First-principles data

amorphous Si$_{38}$B$_{37}$H$_{25}$ (at.%, mass density 2.259 g cm⁻³)
functional: r2SCAN+rVV10
remark: a learned potential made the glass; this method failed its lab check; its conductivities tend to be low
Allen-Feldman thermal conductivity at 300 K: 0.597 W/(m K)
thermal diffusivity at 300 K: 0.294 mm²/s

amorphous Si4O5N2, interstitial Co
functional: DFT-HSE06
remark: this method failed its lab check in oxides; a learned potential made the glass; HSE06 spreads holes too much in silica
standard deviation over sites of the transition level above valence band (+2/+1): 0.33 eV
standard deviation over sites of the transition level above valence band (+1/0): 0.98 eV

amorphous (Al$_2$O$_3$)$_{0.695}$(SiO$_2$)$_{0.305}$
functional: r2SCAN+rVV10
remark: a learned potential made the glass
harmonic heat capacity (100 K): 0.223 J/(g K)
harmonic heat capacity (150 K): 0.393 J/(g K)
harmonic heat capacity (200 K): 0.545 J/(g K)
harmonic heat capacity (250 K): 0.672 J/(g K)
harmonic heat capacity (300 K): 0.774 J/(g K)
harmonic heat capacity (400 K): 0.917 J/(g K)

amorphous Ge44Se56
functional: r2SCAN+rVV10
remark: a learned potential made the glass
electronic dielectric constant: 9.37
static dielectric constant: 17.6

amorphous In$_{13}$Si$_{20}$Te$_{67}$
functional: r2SCAN+rVV10
remark: a learned potential made the glass; this method failed its lab check; its conductivities tend to be low
Allen-Feldman thermal conductivity (600 K): 0.114 W/(m K)

amorphous (ZrO$_2$)$_{0.81}$(Al$_2$O$_3$)$_{0.19}$
functional: r2SCAN+rVV10
remark: a learned potential made the glass
electronic dielectric constant: 4.19
static dielectric constant: 18.9

amorphous Hf58Nb20Y12La10 oxide
functional: r2SCAN with HSE06's shift
remark: a learned potential made the glass
calculated Tauc gap: 4.354 eV
refractive index at 633 nm: 2.123

amorphous (HfO$_2$)$_{0.586}$(ZrO$_2$)$_{0.314}$(La$_2$O$_3$)$_{0.047}$(SiO$_2$)$_{0.052}$
functional: r2SCAN+rVV10
remark: a learned potential made the glass
density: 7.506 g/cm³
Young's modulus: 117.059 GPa
mean coordination of the cations: 6.320
mean bond length: 2.137 Å
formation energy: -3.662 eV/atom